Ag2ZnSnS4 in I-4 (at 2 GPa) was studied in PBEsol, where its V/N equals 21.7 Å³ per atom.
trigonal diindium selenide (In2Se) in P-3m1 (ε_biax = -1% in the (11-20) plane) was studied in TM, where its electronic density of states near the Fermi level (within about 0.2 eV) equals 0.328 states/eV per atom and its average band velocity magnitude at E_F equals 9.534 10⁵ m/s.
Within PBEsol, AuAlSSe in I212121 (remark: doubtful: two programs disagree under PBEsol) is found to have a hole eff. mass (directional harmonic avg.) of 0.873 mₑ.
Within HSE06, tetragonal SiGe3 in I-42d is found to have a calculated smallest direct gap of 1.218 eV.
Within WC, tetragonal YGa6AlN8 in P-42m is found to have a V/N of 12.1 Å³ per atom.
L12 HfPt3 in Pm-3m (-0.75% biaxial strain in the (001) plane) was studied in HSE06, where its lowest ω_opt(Γ) (< 0 if imaginary) equals 113.4 cm^-1.
Hf2TaV3C4 in C2 was studied in PET-MAD-S 1.6 (machine-learned potential), where its isotropic shear modulus μ (Hill approximation) equals 120.7 GPa, its E_VRH equals 299.6 GPa, its highest Gamma-point phonon wavenumber of the calculated cell equals 724.5 cm^-1, its energy relative to the composition-weighted average of HfV2C2 and HfTa2C2 in their Immm forms equals 18.45 meV/atom, its Hill-averaged Poisson ratio equals 0.241 and its isotropic aggregate V_P equals 5.991 km/s.
tetragonal LaPdSi in I41md was studied in HSEsol, where its V/N equals 21.7 Å³ per atom.
In experiments on TiO2 (anatase, I41/amd), the refractive index is 2.5. orthorhombic titanium(IV) oxide (TiO2) in Pnma was studied in HSE06+BSE, where its refractive index at λ = 589 nm from the Bethe–Salpeter equation equals 2.722.
Cr3Si-type Nb3Sb (ε_biax = -1.2% in the (110) plane) was studied in r2SCAN+SOC, where its electronic density of states near the Fermi level (within about 0.2 eV) equals 0.524 states/eV per atom, its total energy per atom referenced to zero strain equals 5.130 meV/atom and its average in-plane normal stress (+ tensile, − compressive) equals -3.777 GPa.
trigonal HfZr4S3Se7 in P3m1 was studied in PBEsol0, where its calculated bandgap energy equals 1.59 eV.
Within LDA, Mg2AlGeP in P21/m is found to have an electronic density of states near the Fermi level (within about 0.2 eV) of 0.121 states/eV per atom.